Simulation summary

With rev-vdW-DF2//r²SCAN+rVV10, we obtain for the ligand transfer F* + HCOOH → HCOO* + HF, which hands HCOO to a top In atom (originally bonded to 6 F) on InF3 surface with (01-12) orientation (1.17 nm² slab cell) (remark: not checked against measurements) a ΔE_ads before reaction (negative if bound) of -1.07 eV, a ΔE from separated reactants to adsorbed products, prior to desorption of -0.29 eV and an E_rxn for the most stable form of the surface found, isolated reactants to isolated products of -0.59 eV. Calculations on a single Au adatom at a square-microfacet (A-type) step on the Zn(0001) surface with transition-state theory on PBEsol with r²SCAN+rVV10's prefactor (remark: the same calculation in r2SCAN+rVV10 missed its lab check on barriers; probably depends on the cell's size; the prefactor is assumed, and may be tenfold off; only a scale, as the barrier is under 3 kT) yield an exchange rate per path for step descent at 25 °C of 6.6e+11 s⁻¹, an exchange rate per path for step descent at 100 °C of 7.6e+11 s⁻¹, an exchange rate per path for step descent at 250 °C of 8.8e+11 s⁻¹ and an exchange rate per path for step descent at 400 °C of 9.6e+11 s⁻¹. Calculations on a Zn atom (bonded to 4 O; 3.26 Å from the defect) at an O vacancy (charge +2; the missing O was bonded to 3 In; nearest metals In at 2.1 Å, In at 2.5 Å, In at 2.8 Å, Zn at 3.0 Å and Zn at 3.3 Å) in a-In-Zn-O (cation ratio In:Zn = 2:1) with DFT-r2SCAN (remark: not checked against measurements; a learned potential made the glass; includes a lasting rearrangement of the glass; without the cell's charged background, about 0.2 eV higher per unit of positive charge; with the core hole its sign may differ) yield a Zn 1s binding energy shift in the initial-state approximation, relative to the Zn mean in the pristine film of -0.32 eV and an initial-state Zn 1s core-level shift (CLS) from the same atom's binding energy in the pristine structure of -0.02 eV. Calculations on the dissociation of Rh(cyclo[C(CHCH3)CHCHCHCH])(CHD)* into Rh(CHD)* and cyclo[C(CHCH3)CHCHCHCH]* on the Rh(100) surface (chd: 1,3-cyclohexadiene) with harmonic transition-state theory on r²SCAN+rVV10//rev-vdW-DF2 (remark: the same calculation in rev-vdW-DF2 missed its lab check on barriers; a bond is so stretched that an adsorbate may be little more than its pieces; an adsorbate's ring lies on the surface, and has nearly left its metal; the barrier may be far too high, as the path may not begin at the reactant's lowest pose; the path may not begin at the reactant's pose; DFT didn't follow the whole path) yield a log10 of the rate constant of the forward reaction in s⁻¹ at 200 °C of 6.9, a log10 of the rate constant of the forward reaction in s⁻¹ at 300 °C of 7.9 and a log10 of the rate constant of the forward reaction in s⁻¹ at 400 °C of 8.6. Calculations on the product complex of the gas-phase ligand exchange ScBr3 + TiCl4 → ScBr2Cl + TiBrCl3 (singlet) with ωB97X-D3(BJ) yield an entropy relative to the separated reactants at 298 K and 1 bar of -155.1 J/(mol K), a r_Sc–Cl (extra reactant–reactant bond) of 2.43 angstrom, a Mayer bond index of the additional Sc–Cl bond joining the two reactants of 0.58 and a Hirshfeld group charge Q of the atoms originating from the first reactant of 0.00 e. With HSE06 on r²SCAN geometries, we obtain for an In atom (bonded to 5 O; 2.98 Å from the defect) at interstitial H (charge -1; as a hydroxyl; nearest metals In at 2.6 Å, In at 2.7 Å, In at 2.7 Å, In at 3.0 Å and In at 3.1 Å) in amorphous phase of In-Ga-Zn-O with 4:1:1 cation stoichiometry (remark: such values missed their lab check, which had only other elements; a learned potential made the glass; it may ionize in a larger cell; metals trap two of the electrons, and in HSE06 such forms are almost never as stable as charge +1) a C_Q(¹¹⁵In) of -185 MHz. With PBE0-D3(BJ)//ωB97X-D3(BJ), we obtain for In(CH3)2I + HI → In(CH3)I2 + CH4 (gas-phase protonolysis) a heat of reaction ΔH at 298 K of -161.0 kJ mol⁻¹. Calculations on one Cl atom on free-standing 1H-MoS2 monolayer containing one O_S substitution in the upper S sublayer (landing site when arriving from above) with rev-vdW-DF2 on r²SCAN+rVV10 geometries yield a net spin moment of 1 Bohr magnetons. Calculations on SiMe2(NMe2)2 adsorbed on bare GaAs(110) (molecular adsorption, coverage 0.74 nm⁻²) with r²SCAN+rVV10 yield a surface preparation energy (distortion to the adsorption geometry) of 0.46 eV, an adsorbate strain energy (distortion/interaction analysis) of 0.40 eV, an interaction energy of adsorbate and substrate frozen in their adsorbed geometries of -1.97 eV and an adsorption energy contribution from nonlocal vdW correlation of -0.57 eV. With ωB97M-V/SMD//B3LYP-D4, we obtain for the aqueous cleavage of the Si-Si bond of Si(OH)3-SiH2BH3⁻ (a cluster model of boron-doped silicon) by water (associative reaction in pure water with 3 more waters included explicitly) (remark: this method missed its lab check) a reactant complex (RC) electronic energy relative to infinitely separated reactants of -47.4 kJ mol⁻¹, a ΔEel(separated reactants → TS1, Si–O formation + 2 H transfers) of 54.8 kJ mol⁻¹, a ΔE_elec of the intermediate (adduct) vs. separated reactants of 47.5 kJ mol⁻¹, a ΔE_TS2 vs. isolated reactants, Si-Si scission + H transfer of 101.7 kJ mol⁻¹ and a product complex (PC) electronic energy relative to infinitely separated reactants of -147.4 kJ mol⁻¹. Calculations on an O atom (in ClMoO2; bonded to Mo, and to Zn of the surface) of reacted MoO2Cl2 (split into ClMoO2 (on O and Zn) and Cl (on Zn)) on ZnO(10-10) (wurtzite, clean surface) (θ = 0.75 nm⁻²) with PBEsol ΔSCF on r²SCAN+rVV10 geometries (remark: its lab check passed, but had no case like this; other products may be lower) yield an O 1s BE (vs. E_vac of the adsorbate-free surface, one-point calibration to experiment) of 535.64 eV and an EB(O 1s) − EB(substrate O 1s) of 0.03 eV. With DFT-HSE06, we obtain for a regular O atom near the interface of SiO2 on the polar faces of 4H-SiC (0.9 Å into the amorphous SiO2 from interface 1, the Si face, (0001), of 4H-SiC against SiO2, total charge +1, reaction: H in a bond of the channel → H on the interface's O) (remark: one path at one site in one model; the reactants have a lower arrangement; not checked against measurements) an energy barrier from the initial state to the transition state of 0.44 eV and a reaction energy ΔEr (EFS − EIS) of -0.73 eV. Calculations on an O vacancy with added 2 H near the interface of amorphous Al2O3 on amorphous SiO2 (5.2 Å into the amorphous Al2O3 from interface 1) with DFT-HSE06 (remark: one site in one model) yield a total spin magnetization in charge state +2 of 0.00 Bohr magnetons. With transition-state theory with Eckart tunneling on PBE0-D3(BJ)//ωB97X-D3(BJ), we obtain for the gas-phase protolysis ScCp3 + N2H4 → Sc(NH2NH)Cp2 + CpH (remark: the same calculation in ωB97M-V missed its lab check on rates) a decadic logarithm of the reaction rate constant in cm³ per molecule per second at 100 °C in the high-pressure limit of -13.7, a decadic logarithm of the reaction rate constant in cm³ per molecule per second at 200 °C in the high-pressure limit of -13.9, a decadic logarithm of the reaction rate constant in cm³ per molecule per second at 300 °C in the high-pressure limit of -14.0 and a decadic logarithm of the reaction rate constant in cm³ per molecule per second at 400 °C in the high-pressure limit of -14.1. Calculations on the open ledge with line direction [1-100] on the (0001)-oriented surface of titanium (Ti) (space group P63/mmc) (vicinal (11-27), 5.1 Å terraces, step height 1 ML, no reconstruction, avg. of 2 alternating steps) with r²SCAN+rVV10 on rescaled PBEsol geometries (remark: such dipoles came out smaller than the few measured ones) yield a dipole moment per step-edge period μ_step (positive for a work function decrease) of 0.747 D. Calculations on the etch step (*O)3SiF + COF2(g) → (*O)2SiF2 + *OCOF (COF2 breaking the Si-O back bond) on amorphous SiO2 with 4.1 F per nm² (at the Si that starts bonded to F at 1.56, O at 1.61, O at 1.62 and O at 1.64 Å, whose 1.64 Å bond breaks, 1.45 nm² cell) with r²SCAN+rVV10 (remark: one edge is a state of the slab's back; one patch of a glass that a learned potential made; one site of one small amorphous model; the surface is metastable, as it has a lower form) yield a calculated energy gap Eg of the thin slab with its surface states prior to the reaction of 6.49 eV, a calculated E_gap (thin slab, incl. surface states, TS) of 6.50 eV and a calculated thin-slab band gap including surface states with the products adsorbed of 6.58 eV.